{"compound": "otherwise H-terminated Si(110)", "system": "band of the bend of SiH bonded to three Si (4 modes per cell) at the reacting site after the step SiH3Cl(g) → SiH3* + Cl* (at two bonded surface atoms (bare Si and bare Si)), 1.3 nm² cell", "method": "DFT (PBEsol)", "remark": "not checked against measurements; the product may have lower forms; rough, from few k-points", "infrared intensity (per cell, summed over both in-plane directions) [km/mol]": 1000}
{"compound": "α-cristobalite SiO₂(101) surface with 4.9 single silanol groups per nm²", "system": "band of the Si-O stretch of OH bonded to Si (mixed with the motion of the slab's own bonds; one mode per cell) at the reacting site after the step O-Hf(C5H5)(NMe2)2* → O-HfH(C5H5)(NMe2)* + MeN=CH2 (earlier: HfCp(NMe2)3 binds at O-H and loses NMe2 as HNMe2), 1.6 nm² cell", "method": "r²SCAN+rVV10", "remark": "not checked against measurements; the product may have lower forms", "infrared intensity (per cell, field normal to the surface) [km/mol]": 57}